Simulation summary

We ran r2SCAN-D4//ωB97X-D3(BJ) on the gas-phase ion-pair formation e⁻ + SiH2(NEt2) → SiH2⁻ + NEt2⁺ (rearranged) + e⁻ (remark: not checked against measurements) and found that its thermochemical threshold energy at 0 K is 6.92 eV.

When gaseous LaCl2(NEtMe) (name: dichloro(ethylmethylamido)lanthanum) is calculated with ωB97M-V without VV10//ωB97X-D3(BJ), the dipole moment is 3.96 D.

We ran transition-state theory on HSE06-D3(BJ)//r2SCAN+rVV10 on the reaction Si-H* + InMe3 → Si-InMe2* + CH4 (ligand exchange on a hydrogen-ended surface) on 2×1-reconstructed Si(100) with each dimer atom terminated by one H (1.18 nm² surface cell) (remark: not checked against measurements) and found that its log10 of the rate constant of crossing the barrier in s⁻¹ (from the adsorbed state, 300 °C) is 3.0 and its log10 of the rate constant of crossing the barrier in s⁻¹ (from the adsorbed state, 400 °C) is 4.4.

We ran r2SCAN ΔSCF on interstitial N next to interstitial N in monoclinic HfO2 in P21/c (charge +2, on the O site with 3 Hf at 2.04 to 2.14 Å, atom: O with 1 N at 1.31 Å and 3 Hf at 2.12 to 2.72 Å, 1.3 Å from the defect) (remark: such values missed their lab check) and found that its initial-state part of the O 1s shift (relative to the same site in the perfect crystal) is 3.41 eV.

When Lu-doped layered hexagonal GaN (8.33% of cation sites, layers held flat) (lattice-matched in plane to wurtzite (0001), biaxially strained by 0%, one SQS supercell (Ga44Lu4N48)) is calculated with r2SCAN+rVV10, the effective coordination number of Ga is 3.1, the mean bond length of Ga is 1.849 Å, the effective coordination number of Lu is 4.3, the mean bond length of Lu is 2.132 Å, the effective coordination number of N is 3.0 and the mean bond length of N is 1.857 Å.

We ran HSE06 on r2SCAN geometries on an In atom (neighbours O at 2.04, 2.11, 2.11, 2.18 and 2.20 Å; nearest metal Zn at 2.97 Å; 4.32 Å from the defect) at an O vacancy (charge +1; the missing O was bonded to 1 In, 1 Ga and 2 Zn; nearest metals Ga at 1.6 Å, Zn at 1.9 Å, Zn at 2.3 Å, In at 2.7 Å and Ga at 3.5 Å) in a-InGaZnO (In:Ga:Zn = 1:3:2) (remark: a learned potential made the glass; this form is never the stable one in HSE06) and found that its net s spin on the atom (in its PAW sphere) is 0.002 electrons, its net p spin on the atom (in its PAW sphere) is 0.002 electrons and its net d spin on the atom (in its PAW sphere) is 0.001 electrons.

We ran r2SCAN meta-GGA on polar orthorhombic Hf0.5Zr0.5O2 (space group Pca2_1) with 6.25% of the cations replaced by Y and 6.25% by Ta ((001) film, 0% biaxial strain, Hf14Zr14Y2Ta2O64 SQS cell, single domain, axis 1 = long axis, axis 3 ∥ P (fluorite reference)) (remark: not checked against measurements) and found that its elastic constant C44 is 88 GPa, its elastic constant C55 is 84 GPa and its elastic constant C66 is 124 GPa.

When the gas-phase dissociative electron attachment e⁻ + GaMe(nBu) → GaMe + nBu⁻ is calculated with CCSD(T)//ωB97X-D3(BJ) (remark: not checked against measurements), the thermochemical threshold energy at 0 K is 1.22 eV.

We ran RPBE on r2SCAN geometries on Y_Ta substitutional defect in amorphous Ru50Ta50 (averaged over sites) (remark: the same calculation in r2SCAN missed its lab check; a learned potential made the glass; only 1 site gave a value; sites were chosen for an easy hop of the host's atom) and found that its activation energy of the vacancy hop relative to Ta's own (barrier difference less binding) is -1.06 eV.

We ran HSE06+D3(BJ) on an O vacancy near the interface of amorphous HfO2 on monolayer MoS2 (1.1 Å into the amorphous HfO2 from interface 1) (remark: one site in one model; shallow levels aren't counted; the defect moves or rebonds away from this site; a lower structure may be missing) and found that its stable charge across the gap of monolayer MoS2 is 2 e.

We ran r2SCAN+rVV10 on one He atom on free-standing monolayer 1H-MoS2 with one S vacancy in the upper face (at the transition state for passing through) and found that its harmonic wavenumber of the guest with the sheet held still (highest mode) is 878 cm-1, its harmonic wavenumber of the guest with the sheet held still (2nd highest mode) is 809 cm-1 and its imaginary wavenumber along the path with the sheet held still is 251 cm-1.

We ran r2SCAN meta-GGA on a Zn atom (neighbours O at 1.89, 1.92 and 1.92 Å; H at 1.68 Å; nearest metal Ga at 2.82 Å; 1.68 Å from the defect) at an O vacancy holding two H (charge +1; as two H on metals; the missing O was bonded to 2 In and 2 Zn; nearest metals In at 2.0 Å, In at 2.2 Å, Zn at 2.2 Å, Zn at 2.3 Å and Ga at 3.4 Å) in amorphous InGaZnO4 of low density (5.24 g/cm³) (remark: a learned potential made the glass; the isotropic part lacks core polarization; this form is never the stable one in HSE06) and found that its isotropic ⁶⁷Zn hyperfine coupling is -42.1 MHz, its principal ⁶⁷Zn hyperfine value (smallest in size) is -26.3 MHz, its principal ⁶⁷Zn hyperfine value (middle in size) is -36.7 MHz and its principal ⁶⁷Zn hyperfine value (largest in size) is -63.4 MHz.